Computed values

Holes in ordered ZnGe0.5Si0.5N2 (#4) was studied in HSE06 + SOC, where its Seebeck coefficient at 300 K (doping 1e+18 per cm³) equals 674 μV/K, its Seebeck coefficient at 300 K (doping 1e+19 per cm³) equals 478 μV/K, its Seebeck coefficient at 300 K (doping 1e+20 per cm³) equals 294 μV/K and its Seebeck coefficient at 300 K (doping 1e+21 per cm³) equals 148 μV/K.

Within r²SCAN + SOC, electrons in LiAlP2S6 (#15) is found to have a Seebeck coefficient at 300 K (doping 1e+18 per cm³) of -624 μV/K, a Seebeck coefficient at 300 K (doping 1e+19 per cm³) of -426 μV/K, a Seebeck coefficient at 300 K (doping 1e+20 per cm³) of -229 μV/K and a Seebeck coefficient at 300 K (doping 1e+21 per cm³) of -54 μV/K.

Within r²SCAN + SOC, holes in CdIn4P4Se (R3m) (remark: The undoped crystal's own electrons and holes change the coefficient by 10 μV/K or more up to 10¹⁸ per cm³ at 900 K, and the second set's often at heavier doping and lower temperature too. Those values hang on the gap, and on giving electrons and holes the same relaxation time. r2SCAN usually makes a gap too narrow. HSE06 gives these bands a gap of 1.24 eV) is found to have a Seebeck coefficient at 300 K (doping 1e+18 per cm³) of 459 μV/K, a Seebeck coefficient at 300 K (doping 1e+19 per cm³) of 271 μV/K, a Seebeck coefficient at 300 K (doping 1e+20 per cm³) of 125 μV/K and a Seebeck coefficient at 300 K (doping 1e+21 per cm³) of 39 μV/K.

Holes in Y2ZnSe4 spinel was studied in HSE06 + SOC, where its Seebeck coefficient at 300 K (doping 1e+18 per cm³) equals 494 μV/K, its Seebeck coefficient at 300 K (doping 1e+19 per cm³) equals 298 μV/K, its Seebeck coefficient at 300 K (doping 1e+20 per cm³) equals 124 μV/K and its Seebeck coefficient at 300 K (doping 1e+21 per cm³) equals 34 μV/K.